Computed values

compound  symmetry  case  method  remark  result
SrNiSi2  R-3m, No. 166  -  LDA  -  density of states within about 0.4 eV of the Fermi level 0.367 states/eV per atom
niobium gallium carbide MAX phase  P6_3/mmc, No. 194  -  r²SCAN  -  density of states within about 0.4 eV of the Fermi level 0.385 states/eV per atom
Ti3B4  C2/m  Na substituting for Ti (7-fold site), 1 in 15  r²SCAN  -  density of states within about 0.4 eV of the Fermi level 0.392 states/eV per atom
ScZrRuFe  F-43m, No. 216  tantalum replacing zirconium, substitution level 1/8  r2SCAN+SOC  doubtful  density of states within about 0.4 eV of the Fermi level 0.613 states/eV per atom
Rh4Sn3Sb  Pm, No. 6  neutral boron interstitial, cell size N_atoms = 32  r2SCAN+SOC  -  density of states within about 0.4 eV of the Fermi level 0.319 states/eV per atom
ScNi9In2  R-3m, No. 166  lutetium replacing scandium, substitution level 1/4  GGA-PBEsol  -  density of states within about 0.4 eV of the Fermi level 1.130 states/eV per atom; spin polarisation near the Fermi level -20.33 %; net spin moment of the cell 8.89 μB; largest spin moment on one atom 0.297 μB
Ru7IrSi8  Fmmm  neutral Ru vacancy (site 2 of 3), 32-atom cell  r²SCAN  doubtful  density of states within about 0.4 eV of the Fermi level 0.169 states/eV per atom
Ta6Nb  R-3, No. 148  -  LDA  -  density of states within about 0.4 eV of the Fermi level 1.364 states/eV per atom
SnGe3  R3m  P substituting for Ge (next to 4 Ge), 16.7% P  GGA-PBEsol  -  density of states within about 0.4 eV of the Fermi level 0.192 states/eV per atom
CaAu2In  P63/mmc  Sn substituting for In, 1 in 8  HSE  -  density of states within about 0.4 eV of the Fermi level 0.317 states/eV per atom
ordered W0.25Mo1.75N  Pmm2, No. 25  neutral tungsten-on-molybdenum antisite defect (site 7 of 7), cell size N_atoms = 24  GGA-PBEsol  -  density of states within about 0.4 eV of the Fermi level 0.594 states/eV per atom
LaIr4Se8  R-3m, No. 166  bromine replacing selenium (site 1 of 2), substitution level 1/16  MS-PBEl  -  density of states within about 0.4 eV of the Fermi level 0.286 states/eV per atom
Ni6Au2Cu2In5  P3m1, No. 156  platinum replacing nickel (site 2 of 6), substitution level 1/18  GGA-PBEsol  -  density of states within about 0.4 eV of the Fermi level 0.577 states/eV per atom
Ca2Ir4Ga3Al  P-4m2  Zn substituting for Ga (4-fold site), 1 in 12  GAM  -  density of states within about 0.4 eV of the Fermi level 0.407 states/eV per atom
TaSi2C3  Cm  neutral Ta-on-Si antisite (site 3 of 4), 36-atom cell  OFR2  -  density of states within about 0.4 eV of the Fermi level 0.244 states/eV per atom
CaNi8  I4/mmm  neutral H interstitial, 27-atom cell  r²SCAN  -  density of states within about 0.4 eV of the Fermi level 1.036 states/eV per atom; spin polarisation near the Fermi level -72.35 %; net spin moment of the cell 13.88 μB; largest spin moment on one atom 0.707 μB